* Ga2Ir2LaY [P-3m1]: r2SCAN ΔE_f -0.9 eV/atom
* EuKO6RaW [F-43m]: r2SCAN ΔE_f -2.8 eV/atom
* CeCs3O6Sr2 [C2/m]: r2SCAN ΔE_f -2.4 eV/atom
* ScTa2Ir9 [P4/mmm]: r2SCAN ΔE_f -0.7 eV/atom